## tetragonal intermetallic Mg2ScAg (P4/mmm)
r²SCAN results
volume per atom: 20.6 Å3/atom